Calculated properties

beta-Si3N4 (P63/m), C on Si's site next to a vacancy of N, charge 0, Cs symmetry by HSE06 at r2SCAN's lattice -> mean separation of the defect's carbon atom from 3 neighbouring nitrogen atoms 1.459 Å